6H-SiC [P6_3mc], neutral vacancy on the C sublattice (site 2 of 3), 48-atom cell; PBE; mean outward shift of the defect site's first shell of neighbours: 0.011 Å; largest shift of a host atom: 0.086 Å
C15 HfZn2, neutral vacancy on the Hf sublattice, 24-atom cell; PBE; mean outward shift of the defect site's first shell of neighbours: -0.023 Å; largest shift of a host atom: 0.189 Å
tetragonal hafnium zirconium titanium oxide HfZr2TiO8 [I-4], neutral vacancy on the Zr sublattice (8-fold site), 24-atom cell; PBEsol; mean outward shift of the defect site's first shell of neighbours: 0.209 Å; largest shift of a host atom: 0.476 Å
Li2AgIn2 [R3m], neutral Li-on-In antisite (next to 4 Ag, 3 In and 7 Li), 35-atom cell; r2SCAN; mean outward shift of the defect site's first shell of neighbours: -0.077 Å; largest shift of a host atom: 0.370 Å
Ge7Si3 [R3m], neutral Ge vacancy (site 4 of 7), 30-atom cell; PBE; mean outward shift of the defect site's first shell of neighbours: -0.363 Å; largest shift of a host atom: 0.441 Å
delta-AuSn [P6_3/mmc], neutral Sn-on-Au antisite, 32-atom cell; PBEsol; mean outward shift of the defect site's first shell of neighbours: 0.097 Å; largest shift of a host atom: 0.131 Å
monoclinic Pt2SSe2Te [Pm], neutral vacancy on the Se sublattice (site 1 of 2), 24-atom cell; PBE+D3(BJ); mean outward shift of the defect site's first shell of neighbours: -0.034 Å; largest shift of a host atom: 0.150 Å
ThRu2 [I41/amd], neutral Ru vacancy, under +1% of biaxial strain in the (001) plane, 24-atom cell; PBEsol; mean outward shift of the defect site's first shell of neighbours: -0.025 Å; largest shift of a host atom: 0.082 Å
orthorhombic cobalt nickel silicide CoNi3Si8 [Cmmm], neutral vacancy on the Ni sublattice (site 2 of 2), 24-atom cell; PBE; mean outward shift of the defect site's first shell of neighbours: -0.066 Å; largest shift of a host atom: 0.213 Å
Si2GeSn [Pmm2], neutral Sn vacancy, under +2% of biaxial strain in the (001) plane ({001} on the underlying tetragonal axes), 32-atom cell; LDA; mean outward shift of the defect site's first shell of neighbours: -0.419 Å; largest shift of a host atom: 0.554 Å
trigonal tantalum tungsten carbide TaWC [P3m1], neutral W-on-Ta antisite, 27-atom cell; PBEsol; mean outward shift of the defect site's first shell of neighbours: 0.001 Å; largest shift of a host atom: 0.017 Å
orthorhombic cobalt zirconium silicide Co2ZrSi2 [Fmmm], neutral vacancy on the Co sublattice, under -1% of biaxial strain in the (110) plane (on the ordered crystal's own axes), 25-atom cell; PBE; mean outward shift of the defect site's first shell of neighbours: -0.250 Å; largest shift of a host atom: 0.252 Å